With rev-vdW-DF2//r2SCAN+rVV10, we obtain for the reaction Pd(C2H5)* + Cl* → Pd vacancy + PdCl(C2H5)(g) at a top Pd atom (originally bonded to 4 Cl) on α-PdCl₂ (110) (surface area of 1.55 nm² per cell) (remark: not checked against measurements) a desorption energy of the etch product of 2.91 eV.
Calculations on the reaction Co(CF3COO)2* + 2 H* (on O) → Co vacancy holding 2 H + Co(CF3COO)2(g) at a top Co atom (originally bonded to 5 O) on bare (100) facet of CoO (surface area of 1.42 nm² per cell) with rev-vdW-DF2//r2SCAN+rVV10 (remark: not checked against measurements; a structure isn't fully relaxed; includes a rearrangement of the surface; its electronic state is in doubt) yield a desorption energy of the etch product of 3.44 eV.
Calculations on the reaction Hf(OiPr)* + 3 F* → Hf vacancy + HfF3(OiPr)(g) at a top Hf atom (originally bonded to 6 F; already out on the surface, 6.3 Å from its lattice site) on m-HfO₂(1̄11) fluorinated to 18.3 F per nm² (reconstructed surface, 1.31 nm² cell) with RPBE//r2SCAN+rVV10 (remark: not checked against measurements; a state may be metastable; the surface has many rebuilt forms, and lower ones may exist; the surface is metastable, as it has a lower form) yield a desorption energy of the etch product of -0.22 eV.
With ωB97M-V//r2SCAN+rVV10, we obtain for the reaction Hf(DME)* + 4 F* → Hf vacancy + HfF4(DME)(g) (DME = 1,2-dimethoxyethane) at a top Hf atom (originally bonded to 6 F) on HfF4(100) (1.52 nm² cell) (remark: not checked against measurements) a desorption energy of the etch product of 4.37 eV.
Calculations on the reaction Cu(Me2amd)2* → Cu vacancy + Cu(Me2amd)2(g) (Me2amd = N,N'-dimethylacetamidinate) at a top Cu atom (originally bonded to 4 Cl) on (001) surface of CuCl₂ (surface area of 1.67 nm² per cell) with r2SCAN+rVV10 (remark: not checked against measurements; a lower magnetic state may exist; a state is an ion pair, not a neutral adsorbed molecule; a state may be metastable; an electron also moves, which the equation doesn't show; its electronic state is in doubt) yield a desorption energy of the etch product of 2.49 eV.
With ωB97M-V//r2SCAN+rVV10, we obtain for the reaction Ba(OCH3)* + F* → Ba vacancy + BaF(OCH3)(g) at a top Ba atom (originally bonded to 7 F) on (111) surface of BaF₂ (surface area of 1.48 nm² per cell) (remark: not checked against measurements) a desorption energy of the etch product of 6.04 eV.
Calculations on the reaction In(CF3COO)3* → In vacancy + In(CF3COO)3(g) at a top In atom (originally bonded to 6 F) on (011̄2) surface of InF₃ (surface area of 1.17 nm² per cell) with HSE06-D3(BJ)//r2SCAN+rVV10 (remark: not checked against measurements; a state may be metastable) yield a desorption energy of the etch product of 3.66 eV.
Calculations on the reaction Co(en)* + 2 Cl* → CoCl2(en)(g) (en = ethylenediamine) at the added Co atom (originally bonded to 4 Cl) on CoCl₂(101̄4) with one added CoCl₂ unit (surface area of 1.49 nm² per cell) with RPBE//r2SCAN+rVV10 (remark: not checked against measurements; its electronic state is in doubt) yield a desorption energy of the etch product of 0.13 eV.